Relaxed structures from a DFT study of interstitial Cu at the P core of the 90° Shockley partial in InP (F-43m)

They can include metastable forms and reference structures, such as a clean host or a free molecule. Learned potentials proposed many of the starting structures, and made any amorphous part.

The defect in the dipole's cell (CuIn288P288, charge +1), relaxed in r2SCAN:
577
Lattice="20.4103 -20.5032 0.021 22.9027 20.5032 -0.0398 0 0 16.707" pbc="T T T"
P 11.418 -10.662 0.022
P 21.132 -7.269 0.002
P 28.3 -7.277 -0.001
In 30.703 -6.457 0.017
In 8.951 -6.363 0.016
P 30.784 -3.885 -0.003
P 37.689 -3.93 0.001
P 8.851 -3.81 0.015
In 3.963 -2.978 0.006
In 1.105 0.425 0.003
In 8.182 0.404 0.034
P 36.877 2.936 -0.007
P 22.065 2.994 -0.012
In 17.373 3.899 -0.007
P 17.441 6.442 0.003
P 24.596 6.439 -0.008
P 31.888 6.373 0.039
In 19.829 7.284 -0.006
In 27.019 7.276 -0.001
In 34.315 7.262 -0.007
P 12.648 9.784 -0.016
P 19.841 9.833 0.002
P 27.054 9.832 -0.005
In 15.041 10.617 0.029
In 22.234 10.697 -0.011
In 29.473 10.692 0.007
P 22.182 13.253 -0.016
P 29.44 13.251 -0.015
In 17.391 14.024 -0.004
In 24.587 14.107 -0.021
In 19.637 17.492 -0.03
P 3.529 -0.442 0.066
In 31.885 3.802 0.109
P 15.007 13.167 0.084
In 14.542 0.591 0.194
In 33.184 -3.097 0.281
P 33.898 -0.618 0.898
In 12.052 0.593 1.463
P 35.972 -0.625 1.749
P 12.752 -3.718 1.928
In 12.672 -6.295 2.03
P 30.022 -0.521 1.985
In 40.846 0.448 2.039
In 25.229 0.535 2.005
P 11.425 3.036 2.012
In 6.754 3.891 2.031
In 13.786 3.938 2.046
In 9.063 7.272 2.028
In 23.224 17.511 2.049
P 22.837 20.056 2.047
P 17.622 -17.508 2.089
In 20.035 -16.65 2.094
P 19.91 -14.097 2.092
P 27.08 -14.065 2.066
In 15.034 -13.263 2.098
In 22.318 -13.247 2.091
P 15.035 -10.686 2.093
P 22.282 -10.689 2.087
P 29.447 -10.687 2.076
In 31.858 -9.913 2.086
In 10.216 -9.757 2.116
In 17.463 -9.827 2.094
In 24.682 -9.835 2.087
P 31.845 -7.372 2.09
P 17.513 -7.26 2.099
P 24.715 -7.276 2.085
P 10.231 -7.173 2.102
In 19.938 -6.414 2.091
In 27.116 -6.447 2.084
P 20.088 -3.85 2.095
P 27.215 -3.875 2.074
P 5.221 -3.814 2.106
In 29.635 -3.101 2.088
In 36.51 -3.137 2.1
In 22.511 -2.999 2.078
In 7.645 -2.913 2.141
In 15.276 -2.929 2.058
Cu 27.66 -0.588 2.053
P 15.903 -0.443 2.116
P 22.885 -0.442 2.055
In 4.78 0.429 2.131
In 18.271 0.427 2.107
P 4.389 2.974 2.07
P 18.504 2.982 2.082
P 25.691 3.032 2.06
In 35.559 3.729 2.08
In 28.163 3.827 2.063
In 20.89 3.859 2.083
P 35.509 6.323 2.07
P 21.003 6.413 2.085
P 28.242 6.392 2.08
P 13.84 6.471 2.08
In 30.678 7.249 2.131
In 16.244 7.259 2.092
In 23.397 7.292 2.085
P 16.245 9.804 2.114
P 23.435 9.847 2.082
P 30.705 9.826 2.096
In 18.634 10.66 2.092
In 25.846 10.705 2.081
P 18.584 13.213 2.093
P 25.811 13.263 2.071
In 20.97 14.086 2.076
In 28.228 14.131 2.077
P 20.835 16.641 2.058
In 34.227 -6.555 2.218
P 7.234 -0.376 2.252
P 33.037 2.896 2.253
P 34.165 -4.013 2.398
In 32.361 0.434 2.685
P 12.32 -0.42 3.855
In 37.087 0.429 3.996
In 11.643 -2.884 4.088
P 26.468 -0.452 4.099
P 39.561 -0.439 4.056
P 14.922 2.97 4.119
P 7.874 3.103 4.141
In 39.294 3.84 4.131
In 10.265 3.934 4.111
P 10.255 6.477 4.119
P 24.436 16.649 4.142
In 19.636 17.524 4.133
P 21.226 -17.521 4.181
In 23.627 -16.664 4.183
P 16.276 -14.105 4.181
P 23.504 -14.11 4.179
In 25.9 -13.259 4.172
In 18.698 -13.249 4.179
P 11.423 -10.671 4.196
P 18.674 -10.69 4.178
P 25.851 -10.705 4.174
In 28.249 -9.885 4.169
In 13.837 -9.762 4.173
In 21.088 -9.839 4.176
P 21.133 -7.279 4.174
P 28.248 -7.339 4.175
P 13.86 -7.18 4.151
In 30.662 -6.615 4.187
In 16.31 -6.366 4.183
In 23.538 -6.423 4.173
In 9.031 -6.232 4.194
P 30.648 -4.084 4.173
P 23.671 -3.86 4.169
P 37.699 -3.904 4.2
P 16.429 -3.802 4.19
P 9.065 -3.628 4.199
In 3.938 -2.989 4.184
In 18.892 -2.969 4.18
In 26.072 -3.021 4.174
P 3.535 -0.448 4.175
P 19.352 -0.436 4.237
In 1.132 0.432 4.151
In 14.715 0.399 4.194
In 21.768 0.446 4.194
In 28.894 0.519 4.165
P 22.082 2.991 4.166
P 29.374 3.009 4.191
P 36.851 2.971 4.151
In 17.308 3.829 4.164
In 24.486 3.884 4.165
P 17.408 6.387 4.18
P 24.614 6.436 4.167
P 31.885 6.373 4.246
In 12.652 7.281 4.168
In 19.799 7.25 4.174
In 27.035 7.29 4.165
In 34.32 7.251 4.165
P 12.641 9.822 4.173
P 19.827 9.805 4.176
P 27.081 9.855 4.164
In 15.05 10.606 4.21
In 22.22 10.68 4.172
In 29.503 10.741 4.175
P 22.173 13.236 4.164
P 29.509 13.319 4.159
In 17.393 14.042 4.186
In 24.575 14.095 4.158
In 31.885 3.806 4.342
P 15.027 13.148 4.262
In 8.357 0.585 4.381
In 32.94 -3.144 4.478
P 32.269 -0.65 5.132
In 10.843 0.586 5.652
P 30.206 -0.655 5.981
P 36.127 -0.504 6.139
In 40.818 0.432 6.147
In 29.579 -3.15 6.241
P 11.43 3.034 6.175
P 25.698 3.016 6.246
In 13.82 3.852 6.223
P 13.835 6.409 6.238
In 9.065 7.268 6.22
P 25.802 13.244 6.243
In 20.971 14.094 6.249
In 28.217 14.108 6.241
P 20.831 16.652 6.224
In 23.221 17.522 6.227
P 22.846 20.072 6.193
P 17.599 -17.519 6.263
In 20.019 -16.663 6.267
P 19.9 -14.106 6.27
P 27.08 -14.07 6.274
In 22.31 -13.257 6.269
In 15.076 -13.219 6.27
P 15.053 -10.654 6.257
P 22.274 -10.697 6.268
P 29.448 -10.686 6.261
In 31.853 -9.889 6.288
In 10.22 -9.758 6.283
In 17.48 -9.815 6.264
In 24.673 -9.841 6.26
P 17.528 -7.256 6.257
P 24.703 -7.283 6.264
P 31.846 -7.346 6.3
P 10.232 -7.175 6.279
In 27.105 -6.468 6.266
In 19.95 -6.409 6.262
In 12.672 -6.297 6.264
P 20.102 -3.852 6.255
P 27.186 -3.907 6.267
P 5.2 -3.843 6.263
P 12.741 -3.714 6.27
In 36.51 -3.054 6.276
In 22.52 -2.985 6.262
In 7.612 -2.92 6.265
In 15.246 -2.913 6.301
P 6.99 -0.434 6.315
P 22.969 -0.444 6.251
In 4.621 0.423 6.298
In 18.115 0.431 6.314
In 25.359 0.484 6.264
P 4.38 2.98 6.258
P 18.483 2.976 6.256
In 20.883 3.844 6.254
In 6.754 3.882 6.257
In 28.131 3.887 6.264
In 35.648 3.851 6.281
P 20.999 6.402 6.259
P 28.234 6.436 6.266
P 35.559 6.408 6.255
In 16.228 7.24 6.27
In 23.398 7.275 6.258
In 30.669 7.282 6.312
P 16.242 9.79 6.295
P 23.433 9.832 6.257
P 30.702 9.85 6.272
In 18.633 10.646 6.265
In 25.844 10.687 6.253
P 18.592 13.198 6.264
In 34.238 -6.54 6.365
P 15.659 -0.377 6.419
P 33.225 2.944 6.437
P 34.193 -3.993 6.482
In 33.859 0.471 6.825
P 10.573 -0.436 8.029
In 29.126 0.447 8.214
In 37.364 0.403 8.174
In 25.893 -13.209 8.347
P 25.871 -10.657 8.35
In 28.275 -9.83 8.346
P 13.894 -7.228 8.328
P 16.484 -3.842 8.345
In 26.095 -2.968 8.348
In 11.27 -2.902 8.26
P 19.376 -0.455 8.342
P 39.746 -0.455 8.282
P 26.649 -0.438 8.259
In 21.777 0.439 8.328
P 36.88 2.935 8.348
P 7.931 2.979 8.323
P 22.076 2.987 8.341
P 29.396 2.983 8.314
P 15.002 3.103 8.335
In 10.291 3.888 8.274
In 17.375 3.899 8.35
In 24.487 3.866 8.345
In 39.296 3.854 8.325
P 10.253 6.436 8.3
P 24.602 6.419 8.347
In 12.655 7.24 8.325
In 34.312 7.259 8.348
P 12.648 9.783 8.338
P 27.053 9.835 8.35
In 22.235 10.696 8.346
P 22.182 13.252 8.339
P 29.44 13.252 8.34
In 17.392 14.021 8.349
In 24.586 14.107 8.332
P 24.452 16.662 8.315
In 19.64 17.492 8.322
P 21.215 -17.523 8.358
In 23.614 -16.662 8.362
P 16.28 -14.091 8.362
P 23.508 -14.102 8.357
In 18.702 -13.239 8.361
P 11.418 -10.663 8.376
P 18.673 -10.678 8.358
In 13.845 -9.797 8.353
In 21.088 -9.828 8.356
P 21.134 -7.266 8.356
P 28.302 -7.271 8.356
In 8.951 -6.362 8.37
In 16.334 -6.396 8.35
In 23.542 -6.408 8.354
In 30.702 -6.444 8.375
P 30.782 -3.873 8.362
P 37.694 -3.933 8.351
P 8.851 -3.809 8.369
P 23.692 -3.843 8.35
In 3.962 -2.978 8.36
In 18.926 -2.988 8.351
P 3.529 -0.442 8.42
In 1.105 0.426 8.357
In 8.183 0.404 8.388
P 17.442 6.441 8.358
P 31.886 6.367 8.394
In 19.83 7.282 8.35
In 27.017 7.279 8.359
P 19.841 9.832 8.357
In 15.042 10.618 8.383
In 29.473 10.693 8.363
P 15.008 13.168 8.438
In 31.874 3.792 8.469
In 33.186 -3.093 8.635
In 14.545 0.591 8.552
P 33.935 -0.621 9.248
In 12.053 0.593 9.817
P 36.004 -0.63 10.098
P 12.754 -3.717 10.281
P 17.623 -17.508 10.444
In 20.035 -16.65 10.448
P 19.911 -14.096 10.446
P 27.08 -14.065 10.419
In 22.319 -13.245 10.444
P 15.036 -10.685 10.447
P 22.284 -10.687 10.441
P 29.447 -10.687 10.428
In 31.858 -9.911 10.439
In 17.464 -9.825 10.448
In 24.683 -9.829 10.441
P 31.846 -7.371 10.443
P 24.719 -7.27 10.439
In 19.941 -6.409 10.446
In 27.117 -6.429 10.438
In 12.673 -6.295 10.383
P 27.226 -3.865 10.43
P 20.097 -3.847 10.45
In 22.518 -2.973 10.434
In 29.623 -3.047 10.445
In 15.279 -2.928 10.412
P 30.058 -0.504 10.36
P 22.955 -0.433 10.412
In 25.39 0.443 10.357
In 40.847 0.448 10.395
P 4.389 2.975 10.424
P 11.425 3.036 10.365
P 18.51 2.979 10.435
P 25.714 2.989 10.418
In 35.553 3.727 10.433
In 28.163 3.835 10.429
In 6.753 3.891 10.384
In 13.786 3.938 10.399
In 20.899 3.852 10.436
P 35.509 6.321 10.423
P 21.006 6.408 10.439
P 28.245 6.398 10.436
P 13.84 6.471 10.433
In 9.063 7.273 10.381
In 16.243 7.26 10.445
In 23.404 7.28 10.439
P 23.437 9.838 10.436
In 18.634 10.66 10.446
In 25.845 10.704 10.437
P 18.585 13.213 10.447
P 25.81 13.263 10.426
In 20.97 14.086 10.429
In 28.227 14.131 10.431
P 20.835 16.641 10.412
In 23.224 17.511 10.403
P 22.838 20.056 10.401
In 15.033 -13.263 10.452
In 10.217 -9.757 10.47
P 17.516 -7.259 10.453
P 10.232 -7.173 10.456
P 5.22 -3.814 10.46
In 36.518 -3.143 10.453
In 7.644 -2.913 10.494
P 15.914 -0.443 10.47
In 4.78 0.429 10.485
In 18.288 0.422 10.46
In 30.679 7.248 10.487
P 16.245 9.805 10.467
P 30.707 9.826 10.45
In 34.227 -6.552 10.571
P 7.234 -0.377 10.606
P 33.038 2.889 10.603
P 34.171 -4.011 10.751
In 32.363 0.422 10.99
P 12.32 -0.42 12.207
In 37.085 0.427 12.35
In 11.643 -2.884 12.44
P 39.56 -0.439 12.411
In 28.833 0.438 12.379
P 21.225 -17.521 12.535
In 23.627 -16.664 12.537
P 16.275 -14.105 12.534
P 23.504 -14.11 12.532
In 25.9 -13.258 12.525
In 18.698 -13.249 12.533
P 11.421 -10.676 12.548
P 18.675 -10.689 12.531
P 25.852 -10.705 12.526
In 28.249 -9.883 12.52
In 13.836 -9.765 12.526
In 21.089 -9.837 12.529
P 21.137 -7.276 12.528
P 28.249 -7.339 12.524
P 13.86 -7.182 12.505
In 30.662 -6.607 12.536
In 16.31 -6.365 12.536
In 23.54 -6.411 12.524
In 9.031 -6.233 12.547
P 30.65 -4.08 12.511
P 23.684 -3.851 12.519
P 16.431 -3.802 12.543
In 3.937 -2.989 12.539
In 18.895 -2.967 12.53
In 26.085 -2.991 12.513
P 3.533 -0.448 12.529
P 26.453 -0.441 12.507
In 1.13 0.432 12.507
In 14.716 0.398 12.543
In 21.8 0.435 12.531
P 14.923 2.97 12.471
P 22.091 2.985 12.52
P 29.362 2.951 12.536
P 36.849 2.97 12.503
P 7.874 3.102 12.495
In 17.309 3.829 12.513
In 39.291 3.839 12.485
In 10.265 3.934 12.464
In 24.504 3.858 12.507
P 17.408 6.387 12.532
P 24.619 6.418 12.52
P 10.255 6.476 12.471
In 19.8 7.25 12.524
In 34.314 7.243 12.517
In 12.652 7.281 12.521
In 27.035 7.289 12.519
P 12.641 9.821 12.525
P 19.827 9.805 12.529
P 27.08 9.854 12.518
In 22.22 10.68 12.522
In 29.503 10.739 12.529
P 22.173 13.236 12.517
P 29.509 13.318 12.512
In 17.393 14.041 12.541
In 24.575 14.096 12.512
P 24.435 16.649 12.497
In 19.637 17.525 12.487
P 37.701 -3.906 12.557
P 9.065 -3.629 12.552
P 19.372 -0.437 12.59
P 31.882 6.356 12.597
In 15.049 10.608 12.563
P 15.026 13.149 12.615
In 8.358 0.584 12.734
In 31.857 3.781 12.684
In 32.94 -3.139 12.829
P 32.281 -0.644 13.454
In 10.844 0.585 14.005
P 30.201 -0.661 14.254
P 36.121 -0.504 14.496
In 40.812 0.431 14.505
P 11.431 3.034 14.528
P 22.842 20.072 14.549
P 17.598 -17.52 14.616
In 20.018 -16.664 14.621
P 19.9 -14.107 14.624
P 27.08 -14.071 14.627
In 22.309 -13.257 14.621
In 15.074 -13.221 14.622
P 15.052 -10.655 14.61
P 22.274 -10.697 14.62
P 29.448 -10.687 14.612
In 31.853 -9.891 14.639
In 10.219 -9.76 14.634
In 17.479 -9.816 14.617
In 24.673 -9.841 14.611
P 17.528 -7.257 14.61
P 24.703 -7.284 14.614
P 31.846 -7.348 14.647
P 10.231 -7.176 14.632
In 27.106 -6.47 14.614
In 19.95 -6.41 14.614
In 12.671 -6.297 14.617
P 20.101 -3.852 14.608
P 27.194 -3.911 14.604
P 5.2 -3.844 14.617
P 12.741 -3.715 14.622
In 29.586 -3.149 14.583
In 36.508 -3.053 14.63
In 22.52 -2.987 14.607
In 7.612 -2.92 14.618
P 22.964 -0.445 14.627
In 25.349 0.488 14.608
P 4.38 2.98 14.611
P 18.482 2.976 14.607
P 25.698 3.017 14.619
In 20.882 3.845 14.597
In 35.642 3.848 14.632
In 6.755 3.882 14.61
In 13.82 3.852 14.575
In 28.138 3.872 14.592
P 13.835 6.409 14.591
P 20.999 6.402 14.61
P 28.235 6.425 14.616
P 35.557 6.406 14.608
In 16.228 7.241 14.622
In 9.065 7.268 14.573
In 23.397 7.276 14.599
P 16.241 9.79 14.648
P 23.432 9.832 14.607
P 30.702 9.846 14.624
In 18.632 10.646 14.618
In 25.844 10.687 14.606
P 18.591 13.199 14.619
P 25.802 13.244 14.597
In 20.97 14.094 14.601
In 28.217 14.108 14.594
P 20.83 16.653 14.58
In 23.22 17.523 14.581
In 34.237 -6.539 14.719
In 15.245 -2.913 14.652
P 6.99 -0.434 14.668
In 4.621 0.423 14.651
In 18.113 0.431 14.655
In 30.668 7.277 14.659
P 34.191 -3.992 14.834
P 15.657 -0.377 14.768
P 33.219 2.94 14.783
In 33.846 0.466 15.169
P 10.572 -0.436 16.382
In 29.243 0.463 16.444
In 37.349 0.402 16.535
In 11.269 -2.903 16.613
P 26.707 -0.453 16.636
P 39.735 -0.456 16.639
In 10.292 3.888 16.628
P 21.215 -17.524 16.711
In 23.614 -16.663 16.715
P 16.278 -14.092 16.715
P 23.508 -14.103 16.71
In 18.701 -13.241 16.714
In 25.892 -13.211 16.699
P 18.672 -10.68 16.711
P 25.87 -10.66 16.702
In 13.845 -9.797 16.706
In 21.087 -9.831 16.709
In 28.274 -9.835 16.698
P 13.893 -7.228 16.681
In 16.332 -6.397 16.703
In 23.541 -6.418 16.704
P 23.685 -3.85 16.699
P 16.48 -3.844 16.698
In 18.922 -2.99 16.7
In 26.089 -2.995 16.677
P 19.351 -0.455 16.695
In 21.739 0.451 16.664
P 7.931 2.979 16.676
P 29.408 2.994 16.66
P 15.001 3.103 16.687
In 24.467 3.895 16.683
In 39.294 3.853 16.678
P 10.253 6.436 16.654
In 12.655 7.24 16.678
P 24.453 16.662 16.668
